Computed values

Within LDA, the (010) surface of PdS2 (Pbca) (5.6 Å film) is found to have an average distance from each atom to its closest neighbor of 2.150 angstrom, a distance between the top and bottom atomic planes of the slab of 4.302 angstrom and a smallest interatomic separation of 2.092 angstrom.